- FeCo2Ga (space group Fm-3m), Nb substituting for Fe, 1 in 8: r2SCAN M_tot per cell 37.46 μB, largest local magnetic moment (spin contribution) 3.008 μB
- Fe3Al2Si3 (space group P-1), Mo substituting for Al (13-fold site), 1 in 8: LAK (remark: doubtful) M_tot per cell 3 μB, largest local magnetic moment (spin contribution) 1.586 μB
- CuBSSe (space group I212121), P substituting for S, 1 in 8: r2SCAN+rVV10 M_tot per cell 1 μB, largest local magnetic moment (spin contribution) 0.156 μB
- scheelite-type CaMoO4 (space group I41/a), substitutional Lu on the Ca site (Lu_Ca), 12.5% Lu substitution: r2SCAN+rVV10 M_tot per cell 1 μB, largest local magnetic moment (spin contribution) 0.226 μB
- tetragonal Fr2LuAgBr6 (space group I4/mmm), substitutional S on the Br site (S_Br), on 1 of 18 sublattice sites: PBEsol M_tot per cell 1 μB, largest local magnetic moment (spin contribution) 0.423 μB
- tetragonal BaZnSe2 (space group P42/m), substitutional Sb on the Zn site (Sb_Zn), on 1 of 8 sublattice sites: r2SCAN+rVV10 M_tot per cell 1 μB, largest local magnetic moment (spin contribution) 0.205 μB
- rhombohedral Hg2Zn5S6Te (space group R3m), neutral missing Hg atom (V_Hg) (site 1 of 2), 42-atom host supercell: r2SCAN (remark: doubtful: the moment doesn't fit the electron count, so bands are partly filled on this k-mesh) M_tot per cell 0.666 μB, largest local magnetic moment (spin contribution) 0.086 μB
- CsAgO (space group I4/mmm), neutral Cs vacancy, 36-atom cell: TASK M_tot per cell 1 μB, largest local magnetic moment (spin contribution) 0.106 μB
- Ti2Rh (space group I4/mmm), Mn substituting for Ti, 1 in 18: HSEsol (remark: doubtful) M_tot per cell 2.789 μB
- Cd5S4Se (space group I-4), neutral Cd vacancy (next to 4 S), 30-atom cell: r2SCAN+D3(BJ) (remark: doubtful: the moment doesn't fit the electron count, so bands are partly filled on this k-mesh) M_tot per cell 1.763 μB, largest local magnetic moment (spin contribution) 0.202 μB
- trigonal Na2SnF6 (space group P-31m), substitutional Hg on the Na site (Hg_Na), on 1 of 6 sublattice sites: PBEsol (remark: doubtful) M_tot per cell 0.481 μB, largest local magnetic moment (spin contribution) 0.155 μB
- tetragonal Sr2As (space group I4/mmm), substitutional Ge on the As site (Ge_As), on 1 of 10 sublattice sites: PBEsol (remark: doubtful) M_tot per cell 0.459 μB, largest local magnetic moment (spin contribution) 0.015 μB
- orthorhombic Si2N2O (space group Cmc21), substitutional Nb on the Si site (Nb_Si), on 1 of 16 sublattice sites: PBEsol+SOC M_tot per cell 0.999 μB, max. abs. orbital moment on a single atom 0.027 μB
- orthorhombic ZnGeN2, substitutional W on the Ge site (W_Ge), on 1 of 8 sublattice sites: AM05 M_tot per cell 1.925 μB, largest local magnetic moment (spin contribution) 1.359 μB
- cubic Ba2CdPoO6 (space group Fm-3m), substitutional P on the Po site (P_Po), on 1 of 4 sublattice sites: r2SCAN+rVV10 M_tot per cell 1.074 μB, largest local magnetic moment (spin contribution) 0.167 μB
- ε-InSe, substitutional Cr on the In site (Cr_In) (site 1 of 2), 25% Cr substitution: PBEsol+SOC (remark: doubtful: the moment doesn't fit the electron count, so bands are partly filled on this k-mesh) M_tot per cell 3.243 μB, largest local magnetic moment (spin contribution) 3.139 μB, max. abs. orbital moment on a single atom 0.013 μB
- ZrNb2MoS8 (space group Imm2), neutral S vacancy (site 4 of 4), 24-atom cell: rVV10 (remark: doubtful) M_tot per cell 0.549 μB
- tetragonal K3Ni2F7 (space group I4/mmm), neutral missing F atom (V_F) (site 2 of 3), 24-atom host supercell: r2SCAN-L (remark: not the ground state) M_tot per cell 7 μB, largest local magnetic moment (spin contribution) 1.749 μB
- anticotunnite Li2O, substitutional P on the O site (P_O), 25% P substitution: AM05 (remark: doubtful) M_tot per cell 0.111 μB, largest local magnetic moment (spin contribution) 0.059 μB
- chalcopyrite MgGeP2, substitutional Nb on the Ge site (Nb_Ge), on 1 of 8 sublattice sites: BEEF-vdW M_tot per cell 0.998 μB, largest local magnetic moment (spin contribution) 0.560 μB
- rhombohedral perovskite LaGaO3, substitutional Er on the La site (Er_La), on 1 of 6 sublattice sites: r2SCAN M_tot per cell 3 μB, largest local magnetic moment (spin contribution) 2.941 μB
- UO3 (space group P212121), P substituting for O (site 1 of 3), 1 in 24: LDA+U M_tot per cell 1 μB, largest local magnetic moment (spin contribution) 0.742 μB
- tetragonal CuAlI4 (space group I-4), substitutional Si on the Al site (Si_Al), on 1 of 5 sublattice sites: r2SCAN M_tot per cell 1 μB, largest local magnetic moment (spin contribution) 0.233 μB
- low-pressure Mg3BN3, substitutional Lu on the Mg site (Lu_Mg) (4-fold site), on 1 of 24 sublattice sites: PBE0 (remark: doubtful) M_tot per cell 0.000 μB, largest local magnetic moment (spin contribution) 0.000 μB
- tetragonal CuAlCl4 (space group I-4), substitutional Ti on the Al site (Ti_Al), on 1 of 5 sublattice sites: PBEsol M_tot per cell 1 μB, largest local magnetic moment (spin contribution) 0.795 μB
- Cs2AgVS4 (space group Fddd), Sn substituting for V, 1 in 4: PBEsol (remark: doubtful) M_tot per cell 0.992 μB
- monoclinic CaB2N4H16 (space group C2/m), neutral interstitial N (N_i), 69-atom host supercell: SCAN+rVV10 M_tot per cell 1 μB, largest local magnetic moment (spin contribution) 0.261 μB
- Ac2NOCl (space group P3m1), neutral Ac vacancy (next to 1 N and 3 O), 30-atom cell: r2SCAN (remark: doubtful: the moment doesn't fit the electron count, so bands are partly filled on this k-mesh) M_tot per cell 2.75 μB, largest local magnetic moment (spin contribution) 0.756 μB
- cubic AlN (space group Fm-3m), substitutional Zn on the Al site (Zn_Al), on 1 of 16 sublattice sites: PBEsol (remark: doubtful) M_tot per cell 0.177 μB, largest local magnetic moment (spin contribution) 0.013 μB
- hexagonal FrScSe2 (space group P63/mmc), substitutional Bi on the Se site (Bi_Se), on 1 of 16 sublattice sites: mTASK (remark: doubtful: the moment doesn't fit the electron count, so bands are partly filled on this k-mesh) M_tot per cell 0.778 μB, largest local magnetic moment (spin contribution) 0.261 μB
- tetragonal LiBaBi (space group P4/nmm), neutral missing Bi atom (V_Bi), 24-atom host supercell: vdW-DF (remark: doubtful) M_tot per cell 0.000 μB, largest local magnetic moment (spin contribution) 0.000 μB
- cubic double perovskite Sr2AlNbO6, substitutional Cr on the Nb site (Cr_Nb), on 1 of 4 sublattice sites: PBEsol+SOC M_tot per cell 0.999 μB, largest local magnetic moment (spin contribution) 1.022 μB, max. abs. orbital moment on a single atom 0.203 μB